Al₃CuMoNb (space group P6₃mc); HSE06 hybrid DFT (remark: doubtful: it includes the strain energy of another functional's geometry); E_form: -0.4 eV/atom
Ga₄IrRh₂Sr (space group R3̄m), point defect Ba_Sr, 1 in 4; OFR2 (remark: doubtful: it includes the strain energy of another functional's geometry); energy of substitution: 0.1 eV